DFT results

| crystal | symmetry | case | functional | remark | on-site force constant of H (softest direction) [eV/Å²] | on-site force constant of H (intermediate direction) [eV/Å²] | on-site force constant of H (stiffest direction) [eV/Å²] |
|---|---|---|---|---|---|---|---|
| aluminum nitride | - | H replacing N, charge state -1, 1 unpaired electron, off-center H, resembling a vacancy-interstitial pair | GGA-PBEsol | from a small supercell, whose images affect the defect strongly | 3.2 | 4.0 | 7.7 |
| monoclinic zirconium dioxide | P2_1/c | H replacing O, three-coordinate oxygen site, defect charge +1 | r²SCAN | - | 1.9 | 4.4 | 6.6 |
| gallium(III) arsenide | - | H replacing As, net charge +2, off-centre H in the optimised geometry | GGA-PBEsol | rough, as an atom is too loosely held to be harmonic | 0.7 | 0.7 | 9.0 |
| zinc-blende boron nitride | - | H interstitial, neutral charge state with 1 unpaired electron | GGA-PBEsol | from a small supercell, whose images affect the defect strongly | 3.0 | 3.0 | 29.6 |
| 3C-silicon carbide | F-43m | H interstitial, defect charge of +1 | r²SCAN | rough, as an atom is too loosely held to be harmonic; its structure depends on the supercell's size | 0.9 | 3.3 | 25.9 |
| aluminum antimonide | - | H interstitial, defect charge of -1 | r²SCAN | - | 1.9 | 3.7 | 4.6 |
| diamond-cubic Ge | Fd-3m | H on Ge's site, charge -3, H relaxed off the site, like an interstitial beside a vacancy | GGA-PBEsol | rough, as its electronic state depends on the k-points; the host's gap nearly or wholly closes in this functional; rough, as an atom is too loosely held to be harmonic; sensitive to a small gap between the defect's levels | 0.4 | 0.4 | 11.6 |
| C | Fd-3m | H on C's site, charge +1, H relaxed off the site | r²SCAN | - | 6.4 | 6.4 | 40.1 |
| β-silicon nitride | P6_3/m | H interstitial, defect charge of +1 | HSE | - | 6.7 | 6.7 | 21.7 |